Within r2SCAN+rVV10, orthorhombic OsP2(101)/cubic GaSb(100) is found to have a shortest distance across of 2.31 Å. Within r2SCAN+U, CoNiHgF6 (No. 163) is found to have a quadrupole coupling size (Ni) of 0.750 MHz and a highest NQR line (Ni) of 0.375 MHz. V3MoO6 (R3) was studied in r2SCAN+U, where its rms displacement along one axis at 298 K (V) equals 0.063 Å, its rms displacement along one axis at 298 K (Mo) equals 0.060 Å and its rms displacement along one axis at 298 K (O) equals 0.074 Å. Within DFT-r2SCAN, Au4Pd5Ca2 (No. 69) is found to have a quadrupole coupling size (Au) of 256 MHz and a highest NQR line (Au) of 129 MHz. The 197Au Mössbauer parameters of In5AuPd6 (No. 71) was studied in DFT-r2SCAN, where its quadrupole splitting (Au) equals -0.24 mm/s, its field gradient Vzz (Au) equals -2.24 ×10²¹ V/m² and its field gradient's asymmetry (Au) equals 0.05. Within r2SCAN+rVV10 and r2SCAN, SnGe3S4 (No. 6) is found to have a hole polaron mass of 0.86 m_e. Within r2SCAN with HSE06 band edges, Ta-site W in CsTa3O12Se2 (No. 164) (2d site at (1/3, 2/3, 0.3)) is found to have a transition level above valence band (+1/0) of 3.38 eV, a transition level below conduction band (+1/0) of 0.77 eV, a transition level above valence band (0/-2) of 3.48 eV and a transition level below conduction band (0/-2) of 0.66 eV. Ba3Sr2Ag3 (Cmcm) was studied in DFT-r2SCAN, where its field gradient Vzz (Sr) equals 3.03 ×10²¹ V/m², its field gradient's asymmetry (Sr) equals 0.31, its quadrupole coupling size (Sr) equals 22.4 MHz and its highest NQR line (Sr) equals 3.70 MHz. NiCO5 (No. 1) was studied in r2SCAN+U+rVV10, where its bulk modulus equals 37 GPa. AuBa2 (No. 12) was studied in r2SCAN+rVV10, where its states at Fermi level equals 0.76 per eV per atom and its unenhanced Sommerfeld coefficient equals 5.37 mJ/(mol K²). Cm2PoS2 (No. 164) was studied in r2SCAN + SOC, where its magnetic anisotropy constant equals 0.65 MJ/m³ and its magnetic anisotropy energy equals 0.29 meV per magnetic atom. Within r2SCAN + SOC, Cr2GaC (P63/mmc) is found to have an orbital moments (spins along c, Cr) of -0.009 μB, an orbital moments (spins along c, Ga) of -0.002 μB and an orbital moments (spins along a, Ga) of 0.000 μB.